Calculations on Bi₂Ca₂Ba₃O₂ [P4̄m2] with DFT (r2SCAN) yield a lowest q = 0 optical phonon frequency ν_opt (minus sign if imaginary) of -199.1 1/cm.

Calculations on Al₂LaYSi₂ [P3̄m1] with DFT (PBEsol) (remark: without LO-TO splitting) yield a highest optical phonon frequency at Γ of 439 1/cm.

Calculations on InRbCs₂F₆ [Fm3̄m] with DFT (r2SCAN) (remark: without LO-TO splitting) yield a highest optical phonon frequency at Γ of 508 1/cm.

With DFT (r2SCAN), we obtain for Al₂GaScN₄ [Pmm2] a longest Al–neighbour distance in the first coordination sphere of 1.918 Å.

Calculations on Co₂WGeSi₂ [P4mm] with HISS yield a mean atomic volume of 11.7 Å^3/atom.

Calculations on GaSc₂Y₃N₆ [Cmmm] with DFT (r2SCAN) yield a directionally averaged hole effective mass (harmonic mean) of 0.325 m0, a G_Hill of 127.8 GPa, a Young's modulus E in the Hill approximation of 310.0 GPa, a Poisson's ratio (Hill) of 0.213 and a longitudinal wave speed cL in a polycrystal of 8.028 km/s.

With r2SCAN-L, we obtain for Cd₂Rh₃Sb [P3̄m1] (constrained to the Rh₃Zn₂Sb lattice) a DOS within ~0.2 eV of EF of 0.569 states/eV per atom.

With HISS, we obtain for GaLiSe₂ [P4̄m2] a me* of 0.20 m0.

Calculations on Be2Hg2ZnS5 [I-4m2] (-1.2% uniaxial strain along [110]) with DFT (PBEsol) (remark: doubtful) yield a direction-averaged optical dielectric constant of 7.425 and a directionally averaged long-wavelength refractive index of 2.725.

Calculations on Ca₃Sr₂Ba [P4/mmm] with r2SCAN+SOC yield a mean atomic volume of 51.2 Å^3/atom.

With r2SCAN+SOC, we obtain for ordered W₀.₇₅Mo₀.₂₅Si₂ [P4/mmm] a DOS within ~0.4 eV of EF of 0.090 states/eV per atom.

With DFT (r2SCAN), we obtain for AgCo₂Zr₂ [Immm] (remark: doubtful: the cells may be in different spin or electronic states, so their differences needn't come from the stated change) a DOS within ~0.2 eV of EF of 0.560 states/eV per atom.

Calculations on Sn4Te2S3Se3 [P3m1] with BEEF-vdW (remark: doubtful: it relaxed to a cell whose proportions differ from the given one's by over 8%) yield a heat of formation of -0.28 eV per atom.

With DFT (r2SCAN), we obtain for AlGaO₃ [R3c] a mass density of 5.316 g/cm3, an average distance from each atom to its closest neighbor of 1.879 Å, an a of 4.873 Å, a c-axis lattice parameter of 13.19 Å and an average Ga-site bond length (6 nearest neighbors) of 1.996 Å.

Calculations on Ga₃RuMg₂ [R3̄m] with OFR2 yield a mean atomic volume of 16.1 Å^3/atom.

Calculations on GaAl2BP4 [Pmm2] with PET-OMat-S (machine-learned potential) yield an isotropic average of the lattice thermal conductivity tensor at 300 K of 31.16 W/(m K) and an orientation-averaged phonon thermal conductivity at 300 K for isotopically pure material of 31.86 W/(m K).

Calculations on Sn₃N₄ [R3̄m] with DFT (r2SCAN) yield a me* of 0.07 m0.

With DFT (PBEsol), we obtain for CaZnAsH [R-3m] (on the lattice of CaZnPH) an average distance from each atom to its closest neighbor of 2.104 Å and an average As-site bond length (3 nearest neighbors) of 2.415 Å.

Calculations on Sb3AsO2S4 [Cm] with HSE06+D3(BJ) (remark: doubtful: it relaxed to a cell whose proportions differ from the given one's by over 8%) yield a mean atomic volume of 19.8 Å^3/atom.

With DFT (r2SCAN), we obtain for Al₂SrS₄ [I422] a directionally averaged hole effective mass (harmonic mean) of 1.383 m0.

Calculations on Fe₄Cs₂Se₃S [Amm2] with DFT (PBEsol) yield a DOS within ~0.2 eV of EF of 0.406 states/eV per atom, a G_Hill of 43.21 GPa, a Young's modulus E in the Hill approximation of 105.0 GPa, a Poisson's ratio (Hill) of 0.215, a longitudinal wave speed cL in a polycrystal of 4.355 km/s and a speed of sound (shear waves, polycrystal) of 2.623 km/s.

Calculations on Zn₄CdSe₄Te [R3m] (biaxial ε∥ = -0.8%, (112̄0) plane) with DFT (r2SCAN) yield an a of 4.096 Å, a c-axis lattice parameter of 50.71 Å, a mass density of 5.488 g/cm3, an average distance from each atom to its closest neighbor of 2.485 Å, a minimum distance from Te to its nearest neighbors of 2.615 Å and a longest Te–neighbour distance in the first coordination sphere of 2.731 Å.

With r2SCAN+SOC, we obtain for Sn₃PtBa [I4mm] a heat of formation of -0.72 eV per atom.

Calculations on CuNiIr [I4mm] (at 5 gigapascals) with DFT (PBEsol) yield a calculated bandgap energy of 0.00 eV.

With PET-OMAD-S (machine-learned potential), we obtain for PtScAs [F4̄3m] a heat of formation of -1.12 eV per atom.

With DFT (PBEsol), we obtain for Pd₂Ta₃ [I4/mmm] (biaxial ε∥ = +2%, (001) plane) (remark: doubtful) an energy relative to the unstrained structure of 11.79 meV/atom.

Calculations on Bi₄Sn₂CdBe [I4̄] with DFT (r2SCAN) yield a heat of formation of 0.12 eV per atom.

Calculations on Th₄N₄I₃Br [I4mm] with DFT (PBEsol) yield a lowest q = 0 optical phonon frequency ν_opt (minus sign if imaginary) of 60.59 1/cm, a direction-averaged optical dielectric constant of 6.045, a directionally averaged long-wavelength refractive index of 2.459 and a birefringence (ne − no) of -0.322.

With rigid-ion Morse (force field), we obtain for rutile-type ZrO₂ (at 4 gigapascals) a lowest q = 0 optical phonon frequency ν_opt (minus sign if imaginary) of 128.6 1/cm.

With evGW0@PBEsol, we obtain for YSeO₃F [P2₁/m] ([100] axis strained by +1.5%, remaining dimensions unchanged) a calculated minimum direct energy gap of 6.930 eV.

Calculations on Al₃Rh₂Ru [P4/mmm] with DFT (r2SCAN) yield a ρλ along the c-axis of 19.29 10⁻¹⁶ Ω m².

Calculations on CdGe₃I₈ [R3̄m] with TPSS (remark: doubtful: it includes the strain energy of another functional's geometry) yield a heat of formation of -0.49 eV per atom.